Simulation summary

1. Cu₃LaSi₂ in C2/m: r2SCAN, with independent particles film's extinction coefficient k at 365 nm 2.39, film's refractive index n at 365 nm 2.33
2. Ga₆AgBa in P4/mmm: r2SCAN, with independent particles film's extinction coefficient k at 365 nm 3.59, film's refractive index n at 365 nm 2.11
3. AgCaSb in Pnma: r2SCAN with the gap of HSE06, with independent particles film's extinction coefficient k at 365 nm 3.08, film's refractive index n at 365 nm 3.19